With r2SCAN, we obtain for H on C's site in C (Fd-3m) (charge -1, 2 unpaired electrons, H relaxed off the site) a closest H···C contact distance among C atoms adjacent to H or to its site before relaxation of 1.07 Å, a k<sub>stretch</sub>(H–C) for the C closest to H among those adjacent to it or to its initial site of 29.7 eV/Å², a H–C distance for the 2nd to 4th nearest C atoms among the neighbors of H and of its initial site of 1.94 Å and a longitudinal spring constant between hydrogen and its 2nd through 4th nearest carbon atoms among the neighbors of its relaxed and initial positions of 0.4 eV/Å².